Relaxed structures from a DFT study of a single Ag adatom at a B step (with a triangular microfacet) of Mg(0001)

They can include metastable forms and reference structures, such as a clean host or a free molecule. Learned potentials proposed many of the starting structures, and made any amorphous part.

A clean slab (Mg108), relaxed in r2SCAN+rVV10 with the first 54 atoms held:
108
Lattice="9.5304 0 0 0 22.6019 0 0 0 26.6" pbc="T T F"
Mg 1.588 0.796 2
Mg 4.765 0.796 2
Mg 7.942 0.796 2
Mg 1.588 13.883 2.417
Mg 4.765 13.883 2.417
Mg 7.942 13.883 2.417
Mg 0 3.475 2.626
Mg 3.177 3.475 2.626
Mg 6.354 3.475 2.626
Mg 0 16.562 3.043
Mg 3.177 16.562 3.043
Mg 6.354 16.562 3.043
Mg 1.588 6.154 3.251
Mg 4.765 6.154 3.251
Mg 7.942 6.154 3.251
Mg 1.588 19.241 3.669
Mg 4.765 19.241 3.669
Mg 7.942 19.241 3.669
Mg 0 8.833 3.877
Mg 3.177 8.833 3.877
Mg 6.354 8.833 3.877
Mg 0 21.92 4.294
Mg 3.177 21.92 4.294
Mg 6.354 21.92 4.294
Mg 1.588 11.512 4.503
Mg 4.765 11.512 4.503
Mg 7.942 11.512 4.503
Mg 1.588 1.998 4.92
Mg 4.765 1.998 4.92
Mg 7.942 1.998 4.92
Mg 0 14.192 5.129
Mg 3.177 14.192 5.129
Mg 6.354 14.192 5.129
Mg 0 4.677 5.546
Mg 3.177 4.677 5.546
Mg 6.354 4.677 5.546
Mg 1.588 16.871 5.754
Mg 4.765 16.871 5.754
Mg 7.942 16.871 5.754
Mg 1.588 7.356 6.172
Mg 4.765 7.356 6.172
Mg 7.942 7.356 6.172
Mg 0 19.55 6.38
Mg 3.177 19.55 6.38
Mg 6.354 19.55 6.38
Mg 0 10.035 6.797
Mg 3.177 10.035 6.797
Mg 6.354 10.035 6.797
Mg 1.588 22.229 7.006
Mg 4.765 22.229 7.006
Mg 7.942 22.229 7.006
Mg 1.588 12.714 7.423
Mg 4.765 12.714 7.423
Mg 7.942 12.714 7.423
Mg 0 2.335 7.65
Mg 3.177 2.335 7.65
Mg 6.354 2.335 7.65
Mg 0 15.407 8.083
Mg 3.177 15.407 8.083
Mg 6.354 15.407 8.083
Mg 1.588 4.995 8.307
Mg 4.765 4.995 8.307
Mg 7.942 4.995 8.307
Mg 1.588 18.097 8.734
Mg 4.765 18.097 8.734
Mg 7.942 18.097 8.734
Mg 0 7.668 8.912
Mg 3.177 7.668 8.912
Mg 6.354 7.668 8.912
Mg 0 20.787 9.345
Mg 3.177 20.787 9.345
Mg 6.354 20.787 9.345
Mg 1.588 10.342 9.52
Mg 4.765 10.342 9.52
Mg 7.942 10.342 9.52
Mg 1.588 0.871 9.922
Mg 4.765 0.871 9.922
Mg 7.942 0.871 9.922
Mg 0 13.021 10.143
Mg 3.177 13.021 10.143
Mg 6.354 13.021 10.143
Mg 0 3.537 10.67
Mg 3.177 3.537 10.67
Mg 6.354 3.537 10.67
Mg 1.588 15.714 10.851
Mg 4.765 15.714 10.851
Mg 7.942 15.714 10.851
Mg 1.588 6.223 11.258
Mg 4.765 6.223 11.258
Mg 7.942 6.223 11.258
Mg 0 18.354 11.492
Mg 3.177 18.354 11.492
Mg 6.354 18.354 11.492
Mg 0 8.885 11.863
Mg 3.177 8.885 11.863
Mg 6.354 8.885 11.863
Mg 1.588 20.973 12.083
Mg 4.765 20.973 12.083
Mg 7.942 20.973 12.083
Mg 1.588 11.547 12.49
Mg 4.765 11.547 12.49
Mg 7.942 11.547 12.49
Mg 0 0.977 12.565
Mg 3.177 0.977 12.565
Mg 6.354 0.977 12.565
Mg 0 14.177 13.046
Mg 3.177 14.177 13.046
Mg 6.354 14.177 13.046

A clean slab (Mg108), relaxed in PBEsol with the first 54 atoms held:
108
Lattice="9.5286 0 0 0 22.5976 0 0 0 26.595" pbc="T T F"
Mg 1.588 0.796 2
Mg 4.764 0.796 2
Mg 7.941 0.796 2
Mg 1.588 13.881 2.417
Mg 4.764 13.881 2.417
Mg 7.941 13.881 2.417
Mg 0 3.475 2.625
Mg 3.176 3.475 2.625
Mg 6.352 3.475 2.625
Mg 0 16.559 3.042
Mg 3.176 16.559 3.042
Mg 6.352 16.559 3.042
Mg 1.588 6.153 3.251
Mg 4.764 6.153 3.251
Mg 7.941 6.153 3.251
Mg 1.588 19.238 3.668
Mg 4.764 19.238 3.668
Mg 7.941 19.238 3.668
Mg 0 8.832 3.876
Mg 3.176 8.832 3.876
Mg 6.352 8.832 3.876
Mg 0 21.916 4.294
Mg 3.176 21.916 4.294
Mg 6.352 21.916 4.294
Mg 1.588 11.51 4.502
Mg 4.764 11.51 4.502
Mg 7.941 11.51 4.502
Mg 1.588 1.997 4.919
Mg 4.764 1.997 4.919
Mg 7.941 1.997 4.919
Mg 0 14.189 5.128
Mg 3.176 14.189 5.128
Mg 6.352 14.189 5.128
Mg 0 4.676 5.545
Mg 3.176 4.676 5.545
Mg 6.352 4.676 5.545
Mg 1.588 16.868 5.753
Mg 4.764 16.868 5.753
Mg 7.941 16.868 5.753
Mg 1.588 7.354 6.17
Mg 4.764 7.354 6.17
Mg 7.941 7.354 6.17
Mg 0 19.546 6.379
Mg 3.176 19.546 6.379
Mg 6.352 19.546 6.379
Mg 0 10.033 6.796
Mg 3.176 10.033 6.796
Mg 6.352 10.033 6.796
Mg 1.588 22.225 7.005
Mg 4.764 22.225 7.005
Mg 7.941 22.225 7.005
Mg 1.588 12.712 7.422
Mg 4.764 12.712 7.422
Mg 7.941 12.712 7.422
Mg 0 2.333 7.652
Mg 3.176 2.333 7.652
Mg 6.352 2.333 7.652
Mg 0 15.403 8.083
Mg 3.176 15.403 8.083
Mg 6.352 15.403 8.083
Mg 1.588 4.991 8.312
Mg 4.764 4.991 8.312
Mg 7.941 4.991 8.312
Mg 1.588 18.091 8.734
Mg 4.764 18.091 8.734
Mg 7.941 18.091 8.734
Mg 0 7.663 8.913
Mg 3.176 7.663 8.913
Mg 6.352 7.663 8.913
Mg 0 20.779 9.341
Mg 3.176 20.779 9.341
Mg 6.352 20.779 9.341
Mg 1.588 10.339 9.519
Mg 4.764 10.339 9.519
Mg 7.941 10.339 9.519
Mg 1.588 0.867 9.925
Mg 4.764 0.867 9.925
Mg 7.941 0.867 9.925
Mg 0 13.018 10.142
Mg 3.176 13.018 10.142
Mg 6.352 13.018 10.142
Mg 0 3.534 10.686
Mg 3.176 3.534 10.686
Mg 6.352 3.534 10.686
Mg 1.588 15.712 10.858
Mg 4.764 15.712 10.858
Mg 7.941 15.712 10.858
Mg 1.588 6.215 11.263
Mg 4.764 6.215 11.263
Mg 7.941 6.215 11.263
Mg 0 18.35 11.497
Mg 3.176 18.35 11.497
Mg 6.352 18.35 11.497
Mg 0 8.881 11.864
Mg 3.176 8.881 11.864
Mg 6.352 8.881 11.864
Mg 1.588 20.979 12.078
Mg 4.764 20.979 12.078
Mg 7.941 20.979 12.078
Mg 1.588 11.542 12.487
Mg 4.764 11.542 12.487
Mg 7.941 11.542 12.487
Mg 0 0.991 12.579
Mg 3.176 0.991 12.579
Mg 6.352 0.991 12.579
Mg 0 14.176 13.053
Mg 3.176 14.176 13.053
Mg 6.352 14.176 13.053

A clean slab (Mg108), relaxed in RPBE with the first 54 atoms held:
108
Lattice="9.6903 0 0 0 22.9811 0 0 0 27.0464" pbc="T T F"
Mg 1.615 0.81 2.034
Mg 4.845 0.81 2.034
Mg 8.075 0.81 2.034
Mg 1.615 14.116 2.458
Mg 4.845 14.116 2.458
Mg 8.075 14.116 2.458
Mg 0 3.534 2.67
Mg 3.23 3.534 2.67
Mg 6.46 3.534 2.67
Mg 0 16.84 3.094
Mg 3.23 16.84 3.094
Mg 6.46 16.84 3.094
Mg 1.615 6.258 3.306
Mg 4.845 6.258 3.306
Mg 8.075 6.258 3.306
Mg 1.615 19.564 3.73
Mg 4.845 19.564 3.73
Mg 8.075 19.564 3.73
Mg 0 8.982 3.942
Mg 3.23 8.982 3.942
Mg 6.46 8.982 3.942
Mg 0 22.288 4.367
Mg 3.23 22.288 4.367
Mg 6.46 22.288 4.367
Mg 1.615 11.706 4.579
Mg 4.845 11.706 4.579
Mg 8.075 11.706 4.579
Mg 1.615 2.031 5.003
Mg 4.845 2.031 5.003
Mg 8.075 2.031 5.003
Mg 0 14.43 5.215
Mg 3.23 14.43 5.215
Mg 6.46 14.43 5.215
Mg 0 4.755 5.639
Mg 3.23 4.755 5.639
Mg 6.46 4.755 5.639
Mg 1.615 17.154 5.851
Mg 4.845 17.154 5.851
Mg 8.075 17.154 5.851
Mg 1.615 7.479 6.275
Mg 4.845 7.479 6.275
Mg 8.075 7.479 6.275
Mg 0 19.878 6.487
Mg 3.23 19.878 6.487
Mg 6.46 19.878 6.487
Mg 0 10.203 6.911
Mg 3.23 10.203 6.911
Mg 6.46 10.203 6.911
Mg 1.615 22.602 7.123
Mg 4.845 22.602 7.123
Mg 8.075 22.602 7.123
Mg 1.615 12.927 7.548
Mg 4.845 12.927 7.548
Mg 8.075 12.927 7.548
Mg 0 2.372 7.784
Mg 3.23 2.372 7.784
Mg 6.46 2.372 7.784
Mg 0 15.664 8.23
Mg 3.23 15.664 8.23
Mg 6.46 15.664 8.23
Mg 1.615 5.073 8.454
Mg 4.845 5.073 8.454
Mg 8.075 5.073 8.454
Mg 1.615 18.396 8.883
Mg 4.845 18.396 8.883
Mg 8.075 18.396 8.883
Mg 0 7.79 9.063
Mg 3.23 7.79 9.063
Mg 6.46 7.79 9.063
Mg 0 21.134 9.499
Mg 3.23 21.134 9.499
Mg 6.46 21.134 9.499
Mg 1.615 10.51 9.68
Mg 4.845 10.51 9.68
Mg 8.075 10.51 9.68
Mg 1.615 0.885 10.099
Mg 4.845 0.885 10.099
Mg 8.075 0.885 10.099
Mg 0 13.235 10.316
Mg 3.23 13.235 10.316
Mg 6.46 13.235 10.316
Mg 0 3.594 10.877
Mg 3.23 3.594 10.877
Mg 6.46 3.594 10.877
Mg 1.615 15.977 11.068
Mg 4.845 15.977 11.068
Mg 8.075 15.977 11.068
Mg 1.615 6.317 11.456
Mg 4.845 6.317 11.456
Mg 8.075 6.317 11.456
Mg 0 18.668 11.686
Mg 3.23 18.668 11.686
Mg 6.46 18.668 11.686
Mg 0 9.021 12.069
Mg 3.23 9.021 12.069
Mg 6.46 9.021 12.069
Mg 1.615 21.331 12.288
Mg 4.845 21.331 12.288
Mg 8.075 21.331 12.288
Mg 1.615 11.719 12.701
Mg 4.845 11.719 12.701
Mg 8.075 11.719 12.701
Mg 0 0.996 12.803
Mg 3.23 0.996 12.803
Mg 6.46 0.996 12.803
Mg 0 14.386 13.291
Mg 3.23 14.386 13.291
Mg 6.46 14.386 13.291
